Q: What does HSE give for a random substitutional alloy of Ti₀.₉₂₅Ce₀.₀₇₅O₂ in Pbca, no. 61?
A: The gaps to the conduction edge at other points (near k = (0.32, 0.04, 0)) is 4.06 eV, the gaps to the conduction edge at other points (near k = (0.47, 0.05, 0)) is 4.08 eV and the gaps to the conduction edge at other points (near k = (0.44, 0.46, 0)) is 4.08 eV.

Q: What does HSE give for Sᵢ migration in zinc-blende cadmium telluride (net charge 0) (remark: The final single points moved r2SCAN's barrier by +0.14 eV, so it depends on the k-points, or on which electronic state a run finds; this method missed its lab check)?
A: The migration barrier (in all three dimensions) is 0.41 eV.